formula & space group & system & functional & mean density of states in a window of roughly ±0.2 eV centred on E$_F$ [states/eV per atom] & max. atomic spin moment m$_s$ [Bohr magnetons] & spin polarization near the Fermi level [%] \\
\hline
tetragonal Ti$_2$CoCu & P4mm, no. 99 & (110) facet, film thickness 4.3 Å & DFT-r2SCAN & 0.922 & 1.302 & 1.39 \\